First-principles data

Task: estimate the MN15-L result for NbSnSSe3 (space group P3m1).
Answer: calculated electronic band gap 0.0 eV

Q: What does sX-LDA give for PbSb2Te4 (space group R-3m)?
A: The calculated electronic band gap is 0.5 eV.